PBEsol on HSE06 geometries run on zinc oxide (ZnO), O vacancy defect (VO), charge +1, spin 1/2, about C3v symmetry, nucleus: Zn with 4 O at 1.96 to 1.97 Å, 3.25 Å from the atom with the most spin (remark: this charge is never the stable one; the isotropic part lacks core polarization) finished: ⁶⁷Zn isotropic hyperfine interaction A_iso = -3.61 MHz, b(⁶⁷Zn) (hyperfine convention A∥ = a + 2b) = 0.08 MHz
DD-PBE0 on HSE06 geometries run on monoclinic IGZO (InGaZnO4) in P2/m, vacancy–W complex (VIn–WIn), Ga and Zn ordered in rows, charge +1, spin 1/2, on the In site with 6 O at a mean 2.19 Å and the In site with 6 O at a mean 2.19 Å, about C1 symmetry, nucleus: Zn with 5 O at 1.97 to 2.20 Å, 2.02 Å from the atom with the most spin (remark: the isotropic part lacks core polarization) finished: ⁶⁷Zn isotropic hyperfine interaction A_iso = -17.7 MHz, b(⁶⁷Zn) (hyperfine convention A∥ = a + 2b) = 1.95 MHz